| formula | space group | system | functional | remark | result |
|---|---|---|---|---|---|
| amorphous indium zinc oxide with an atomic In:Zn ratio of 1:1 | - | Zn atom (bonded to 5 O; 2.58 Å from the defect) at an O vacancy holding two H (charge 0; as two H on metals; the missing O was bonded to 4 In; nearest metals In at 2.1 Å, In at 2.2 Å, In at 2.2 Å, In at 2.3 Å and Zn at 3.5 Å) | HSE06 on r2SCAN geometries | such values missed their lab check; a learned potential made the glass | ⁶⁷Zn quadrupolar coupling constant C_Q -9.0 MHz |
| SiH2(OH)-SiH2F in an aqueous medium | - | before the bond indicated by the dash is attacked | ωB97M-V/SMD//B3LYP-D4 | - | Wiberg bond index of the Si–Si bond to the leaving group 0.95; IAO charge on the central Si atom 0.85 e; intrinsic atomic orbital (IAO) charge of the departing silicon 0.91 e; HOMO eigenvalue -10.181 eV; E_LUMO (possibly a diffuse state) 0.688 eV |
| reaction BCl2(O2CH)(g) + e⁻ → BCl(O2CH)⁺(g) + Cl(g) + 2e⁻ | - | - | CCSD(T)//ωB97X-D3(BJ) | not checked against measurements | thermochemical threshold Eth(0 K) 11.93 eV |
| adsorbed SiI4 on TMS-capped α-cristobalite SiO2(101), 2.4 O-TMS/nm² and 2.4 OH/nm² | - | undissociated, 0.61 molecules/nm² | r2SCAN+rVV10 | distant slab atoms move, so it may depend on the cell's size; one of several forms of this termination | sum of the net atomic Bader charges over the adsorbate 0.06 e; adsorbate-induced shift of the vacuum level 0.12 eV |
| the aqueous cleavage of the Ge-H bond of Ge(GeH3)(OH)2-H (a cluster model of germanium) by HF | - | 3 further explicit waters, etchant at 1 mol/L, associative path | ωB97M-V/C-PCM//B3LYP-D4 | this method missed its lab check; the change with temperature is unreliable; ωB97M-V's barriers for Ge and SiGe are far above those from measured etch rates | log10 of the Eyring rate constant per bond (s⁻¹) at 80 °C and 1 M etchant -5.5 |
| CNH on the Si-terminated (10-12) surface of TaSi2 | - | - | optB88-vdW//rev-vdW-DF2 | the same calculation in rev-vdW-DF2 missed its lab check | energy of formation from CH4(g), NH3(g) and H2(g) 1.21 eV |
| the gas-phase reaction Hf(CH3)2Cp2 + Si(OH)(OSiH3)3 → Hf(CH3)Cp2(OH) + Si(CH3)(OSiH3)3 | - | second reactant: a molecular model of a lone silanol; surface modeled: silica | PBE0-D3(BJ)//ωB97X-D3(BJ) | not checked against measurements | enthalpy of activation at 298 K (singlet pathway, from separated reactants) 50.8 kJ/mol |
| bare TiN(100) | - | tricarbonyl(trimethylenemethane)ruthenium adsorbed on a full inhibitor layer of pyrrole (bound by pyrrole → C4H4N* + ½ H2; 3.9 per nm²), less one molecule per cell,, 1.78 nm² cell | transition-state theory on r2SCAN+rVV10 | not checked against measurements; the inhibitors move aside, over an unknown barrier; with estimated vibrations | Arrhenius Ea for molecular desorption at 250 °C 1.16 eV; log10 of the desorption prefactor of the molecularly adsorbed species in s⁻¹ at 250 °C 17.5; common logarithm of k_des in s⁻¹ for the molecularly adsorbed species leaving intact at 150 °C 3.7; common logarithm of k_des in s⁻¹ for the molecularly adsorbed species leaving intact at 250 °C 6.3; common logarithm of k_des in s⁻¹ for the molecularly adsorbed species leaving intact at 350 °C 8.1 |
| gas-phase dissociative ionization e⁻ + SnF4(NMe3) → SnF4 + NMe3⁺ + 2 e⁻ | - | - | r2SCAN-D4//ωB97X-D3(BJ) | not checked against measurements | thermochemical threshold Eth(0 K) 8.98 eV |
| NiAl | Pm-3m | carbon trapped by the nickel vacancy, C with 1 Ni and 4 Al neighbors, incl. Ni vacancy formation, μ_C from CH4 with H2 as product, μ_Ni from pure Ni | r2SCAN+rVV10 on rescaled r2SCAN geometries | not checked against measurements | solution energy E_sol excluding zero-point energy 5.04 eV; ΔE_sol (with r2SCAN ZPE correction) 4.48 eV |
| BF3 on hydroxyl-covered monoclinic HfO2 (-111) with μ1-OH, bridging OH and H2O densities of 2.3, 2.3 and 2.3 nm⁻², respectively | - | undissociated, 0.76 molecules/nm² | r2SCAN+rVV10 | a bond of the surface opens | shortest adsorbate–surface F–Hf distance 2.20 Å; shortest adsorbate–surface B–O distance 1.40 Å; minimum H-bond length, surface O-H···F (H···acceptor distance) 1.57 Å; largest adsorption-induced change in B-F bond length 0.204 Å |
| gas-phase reaction AsMe2(NEtMe) → AsMe2 + NEtMe | - | - | a collision-limit estimate on r2SCAN-D4//PBE0-D3(BJ) | not checked against measurements | upper-limit estimate of log10(k∞ / s⁻¹) at T = 200 °C -3.1; upper-limit estimate of log10(k∞ / s⁻¹) at T = 300 °C 0.8; upper-limit estimate of log10(k∞ / s⁻¹) at T = 400 °C 3.6 |
| the reaction CHCHCCH2O* → CHCHCCHO* + H* on Ru(10-15) | - | - | optB88-vdW//rev-vdW-DF2 | the same calculation in rev-vdW-DF2 missed its lab check | barrier height from the adsorbed reactant to the transition state 0.61 eV |
| a-WO3 with 4.1 OH/nm² (W native oxide model) | - | reaction O-H* + MoO2Br2 → O-MoOBr2(OH)*, cell footprint 1.46 nm², gas pressure set to 10 Pa | transition-state theory on rev-vdW-DF2//r2SCAN+rVV10 | this method missed its lab check on sticking probabilities; a lower path may exist; one patch of a glass that a learned potential made; with estimated vibrations | decadic logarithm of the rate coefficient in s⁻¹ for reaction out of the adsorbed state at 250 °C 7.9 |
| clean Mo(110) | - | C atom (bonded to H and 2 C) of intact adsorbed Pt(MeCp)Me3, coverage 0.89 × 10¹⁴ cm⁻² | PBEsol ΔSCF on r2SCAN+rVV10 geometries | its lab check passed, but had no case like this; partly dissociated, with a bond stretched by over 18% | C 1s binding energy (referenced to the Fermi level, calibrated to one measured line) 283.81 eV |
| TiCl4 adsorbed on bare zinc-blende ZnS(110) | - | coverage 0.82 per nm², intact | r2SCAN+rVV10 | - | shortest adsorbate–surface Cl–Zn distance 2.48 Å; shortest adsorbate–surface Ti–S distance 2.43 Å; largest adsorption-induced change in Ti-Cl bond length 0.229 Å |